{"compound": "(CH₃)₃CNH₂* on Al-terminated Al₃Ta(110) precovered with 17.2 Al*/nm²", "system": "periodic surface cell of 1.4 square nanometres", "method": "rev-vdW-DF2", "shortest interfacial N–Al bond, adsorbate N to surface Al [Å]": 2.10, "d_C–C of the adsorbed species [Å]": 1.53, "carbon–nitrogen bond length in the adsorbate [Å]": 1.51}
{"compound": "adsorbed N₂H₄ on bare Al(111)", "system": "intact molecule, surface coverage 0.91 nm^-2", "method": "RPBE", "closest bonding distance of adsorbate N to surface Al [Å]": 2.16}